First-principles data

[r²SCAN] amorphous indium gallium oxide with an atomic In:Ga ratio of 2:1, In atom (neighbours O at 2.13, 2.13, 2.16, 2.19, 2.25 and 2.29 Å; nearest metal Ga at 3.08 Å), defect-free, melt-quenched sample 6 (remark: not checked against measurements; a learned potential made the glass): initial-state In 1s binding-energy shift (relative to its element's mean in the defect-free film) = -0.28 eV
[DD-RSH-CAM] silicon carbodiimide nitride (Aea2), Re(Si) (remark: spin-orbit coupling matters here, and is left out; less sure for a partly filled d or f shell; the carriers may be the host's own; a charge may not be stable): transition level above valence band (-1/-3) = 5.89 eV, transition level below conduction band (-1/-3) = 1.57 eV, transition level above valence band (-3/-4) = 6.98 eV, transition level below conduction band (-3/-4) = 0.48 eV
[r2SCAN molecular dynamics] initially bare Mo(110), then modified (added H: 10.7 per nm²), recoil ejection of MoH from the surface, kick along the outward normal to the group MoH as a whole with ligands that it shared with its neighbours, which has 10 Mo-Mo, 2 Mo-H and 2 H-Mo bonds to the surface and whose Mo lies 1.06 Å below the highest atom, 0.84 nm² cell at 0 K, one trajectory after a recoil of 8.915 eV, the departing fragment being the kicked atoms with any ligands that hung on them, less any that have broken away: force pulling the departing fragment back (at 13.89 fs) = 3.42 eV/Å, force pulling the departing fragment back (at 27.09 fs) = 2.85 eV/Å, force pulling the departing fragment back (at 40.98 fs) = 1.90 eV/Å, force pulling the departing fragment back (at 57.6 fs) = 2.43 eV/Å, force pulling the departing fragment back (at 77.4 fs) = 2.38 eV/Å, force pulling the departing fragment back (at 101.6 fs) = 0.85 eV/Å
[HSE] Zn2SnO4 (P4122), Y on Sn's site, with the pure elements as reservoirs (remark: a hybrid suits this metal reservoir poorly; not checked against measurements): formation energy with Fermi level in mid gap = -2.82 eV, most stable charge with Fermi level in mid gap = -1 e, formation energy with Fermi level at valence band top (charge +1) = -2.76 eV, formation energy with Fermi level at valence band top (charge -1) = -1.17 eV
[scalar-relativistic ωB97M-V] osmium–mercury neutral-atom pair in isolation, lowest state identified, spin-unrestricted SCF (remark: unlike r2SCAN's): net number of unpaired spins (2 Å apart) = 2
[BEEF-vdW on rev-vdW-DF2 geometries] unmodified ZrO2(-111) in the monoclinic phase, ordered monolayer of the phosphonic acid C7H9O3P (R-PO(OH)2 → RPO3H* + H*, R = benzyl, H* on a surface anion), Γ = 2.25 molecules nm⁻², 1/cell (remark: this kind of calculation missed its lab check; such changes were mostly too negative; protons moved, so the layer isn't quite the equation's product): change in work function on coating (the step in the vacuum level, with no band bending) = -0.58 eV
[DD-PBE0 on HSE06 geometries] boron nitride (F-43m), Co(B), charge -1, spin 3/2, about Td symmetry, nucleus: N with 4 B at 1.54 to 1.57 Å, 3.98 Å from the atom with the most spin, mean of 12 alike: isotropic ¹⁴N hyperfine coupling a = 1.09 MHz, axial ¹⁴N hyperfine coupling b (A∥ = a + 2b) = 0.20 MHz, quadrupole coupling eQVzz/h of ¹⁴N = -0.48 MHz, net spin on the atom (in its Voronoi cell) = 0.007 electrons
[rev-vdW-DF2] Nb(110) with adsorbed NH2 and no other surface species or termination layer, molecularly adsorbed at 0.81 per nm² (remark: the same calculation in r2SCAN+rVV10 missed its lab check): adsorption energy (negative if bound) = -3.92 eV
[HSE06 (relaxed in HSE06)] F on O's site in amorphous InGaZnO4, at an O site originally bonded to Ga at 1.83 Å, Ga at 1.85 Å, Zn at 1.96 Å (remark: a learned potential made the glass; not checked against measurements; one site in one model; includes a lasting rearrangement of the glass): Fermi level, counted upwards from the conduction band minimum, at which the ion takes two electrons and parts into a neutral O vacancy and a distant ion (charge +1) = 0.28 eV
[r²SCAN] β-Si3N4(0001) with 6.0 F per nm² and 6.0 NH per nm², one impact of a neutral 50 eV Ar atom, normal incidence aimed 0.15 Å from H and 0.52 Å from N, these being 0.7 Å above and 0.2 Å below the top respectively, slab at 0 K (remark: not checked against measurements; one trajectory, not a mean): lasting energy change (of the relaxed slab and whatever left it, at rest, over the untouched slab and the free projectile) = 4.95 eV
[optB88-vdW//rev-vdW-DF2] adsorbed AlCl3 → adsorbed AlCl2 + adsorbed Cl on Al/Ni-terminated NiAl(110) bearing 2.4 acac ligands per nm², 1.64 nm² cell, acac: acetylacetonate (remark: the same calculation in rev-vdW-DF2 missed its lab check on clean surfaces' barriers; the saddle has no imaginary mode on a rigid slab; the clean surface's cell may differ in width): energy of the transition state less that on the clean surface, both relative to the gas = -0.31 eV
[ωB97M-V/SMD//B3LYP-D4] the aqueous cleavage of the Ge-O bond of Ge(OH)3-OGe(OH)3 (a cluster model of GeO2) by water, 1 further explicit water, in pure water, associative path (remark: this method missed its lab check): gas-phase electronic part of the Gibbs energy barrier at 25 °C = 12.3 kJ/mol, continuum solvation part of the Gibbs energy barrier at 25 °C = 9.5 kJ/mol, zero-point part of the Gibbs energy barrier at 25 °C = 5.3 kJ/mol, thermal enthalpy part of the Gibbs energy barrier at 25 °C = -6.5 kJ/mol, entropic (-TΔS) part of the Gibbs energy barrier at 25 °C = 50.8 kJ/mol
[r2SCAN+rVV10] Y2Si2O7 with an amorphous structure, reaction Si-O + HF → Si-F + H-O of one molecule with one Si-O bond, one reaction site chosen for a low transition state: 1.57 Å bond, attacked Si 4-fold coordinated by O, leaving O linked to 1 Si and 2 Y, making angles of 125° and 140° with the bond (remark: a learned potential made the glass; the attacked bond doesn't fully break): calculated gap of the cell at Γ (in the product) = 4.73 eV
[r²SCAN] copper(I) iodide (F-43m), pure shear stress on the (111) plane in the [11-2] direction: true shear stress (at 42% shear strain) = 2.27 GPa, true shear stress (at 45.5% shear strain) = 2.33 GPa, true shear stress (at 46.4% shear strain) = 2.35 GPa, true shear stress (at 47.2% shear strain) = 2.34 GPa, true shear stress (at 48.1% shear strain) = 2.31 GPa
[ωB97M-V/SMD//B3LYP-D4] aqueous cleavage of the Si-Si bond of SiF3-SiH2CH3 (a cluster model of carbon-doped silicon) by OH⁻, 3 added explicit waters, c(etchant) = 1 mol/L, along the associative path (remark: this method missed its lab check): Gibbs energy barrier at 25 °C (largest rise from the reactants or any minimum reached first) = 96.3 kJ/mol, log10 of the Eyring rate per bond in s⁻¹ (25 °C, 1 mol/L of etchant) = -4.1
[HSE06-D3(BJ)//r2SCAN+rVV10 with a CCSD(T) cluster correction] (2×1) dimer reconstruction of silicon (100) bearing one chemisorbed hydrogen atom on each dimer atom, reaction Si-H* + SiH2(NMe2)2 → Si-SiH2(NMe2)* + HNMe2 (ligand exchange on a hydrogen-ended surface), cell area 1.18 nm² (remark: not checked against measurements; includes a rearrangement after desorption; the by-product is still bonded): desorption energy of the gaseous product = -0.23 eV
[LAK with a full core hole on r2SCAN geometries] amorphous phase of In-Ga-Zn-O with 2:3:1 cation stoichiometry, O atom (neighbours In at 2.08 Å (which has 6 O), In at 2.09 Å (6 O), In at 2.14 Å (6 O)), melt-quench model no. 7, without defects, 1 eV smearing, energy calibration from the experimental ZnO peak position (remark: not checked against measurements; a learned potential made the glass): peak cross-section of the O K-edge absorption (1st of 2 peaks) = 1.31 Mb, peak cross-section of the O K-edge absorption (2nd of 2 peaks) = 0.74 Mb
[r²SCAN] niobium nitride (P-6m2), Au diffusion via vacancies, occupying the Nb lattice site, associated with a missing Nb atom (remark: not checked against measurements; activation energies built on it missed their lab check): migration barrier (within the (001) plane) = 2.62 eV, upper bound on the migration barrier (in all three dimensions) = 3.59 eV, top of the highest hop in which the guest moves (above the lowest guest-vacancy pair) = 1.76 eV
[ωB97M-V//r2SCAN+rVV10] OH adsorbed on GaAs(110), with one OH on each top Ga and one H on each top As, coverage 0.74 per nm², intact (remark: not checked against measurements; the surface is metastable, as it has a lower form; at best metastable, as a reacted form is lower in r2SCAN+rVV10; a bond of the surface opens): adsorption energy (negative if bound) = -1.66 eV
[rev-vdW-DF2] pristine (111) facet of Rh, ordered monolayer of the phosphonic acid C11H26NO3P (R-PO(OH)2 → RPO3H* + ½ H2, R = 11-aminoundecyl), Γ = 4.02 molecules nm⁻², 1/cell (remark: this kind of calculation missed its lab check): monolayer thickness (from the uncoated surface's top atom to the molecules', not counting H) = 13.1 Å
[harmonic transition-state theory on rev-vdW-DF2] MoO2Cl2* → MoO2Cl* + Cl* on H-precovered, Si-terminated tetragonal MoSi2(112) (7.3 H/nm²), supercell area of 1.24 nm² (remark: this method missed its lab check on clean surfaces' barriers; the surface itself rearranges; the layer rearranges into a higher form than its reference, and a lower one may exist; an adsorbed state may be short-lived; it may split as it lands; may be too fast, as any rise to the separated fragments isn't counted): log10 of the forward rate constant in s⁻¹ (200 °C) = 10.4, log10 of the forward rate constant in s⁻¹ (300 °C) = 10.8, log10 of the forward rate constant in s⁻¹ (400 °C) = 11.1
[r2SCAN-D4//ωB97X-D3(BJ)] gas-phase dissociative electron attachment e⁻ + BH(tBu)2 → BH(tBu) + tBu⁻ (remark: not checked against measurements): thermochemical threshold energy at 0 K = 3.78 eV
[HSE] hafnium silicate (I41/amd), N(O)-Si(Hf) complex, charge -2, spin 1/2, about C1 symmetry, nucleus: Si with 1 N at 1.68 Å and 2 O at 1.77 to 1.79 Å, part of the defect and with the most spin: net spin on the atom (in its Voronoi cell) = 0.622 electrons, net s spin on the atom (in its PAW sphere) = 0.221 electrons, net p spin on the atom (in its PAW sphere) = 0.174 electrons, net d spin on the atom (in its PAW sphere) = 0.004 electrons
[r²SCAN] amorphous In-Ga-Zn oxide (In:Ga:Zn = 1:4:1), O atom (bonded to 4 Ga; 3.45 Å from the defect) at interstitial H (charge -1; as a hydroxyl; nearest metals Ga at 2.4 Å, Ga at 2.6 Å, Zn at 2.7 Å, Ga at 2.8 Å and In at 3.0 Å) (remark: such values missed their lab check; a learned potential made the glass; it may ionize in a larger cell; metals trap two of the electrons, and in HSE06 such forms are almost never as stable as charge +1): quadrupole coupling C_Q of ¹⁷O = 1.64 MHz, field-gradient asymmetry η = 0.70